{"formula": "monoclinic BiSb3Te6", "sg": "Cm, #8", "case": "under biaxial strain of +2% in the (100) plane", "xc": "PBE+D3(BJ)", "remark": "doubtful", "density of states within about 0.2 eV of the Fermi level [states/eV per atom]": 0.045}
{"formula": "TiSnSe4", "case": "2D slab", "xc": "LDA (VWN)", "remark": "doubtful", "density of states within about 0.2 eV of the Fermi level [states/eV per atom]": 0.213}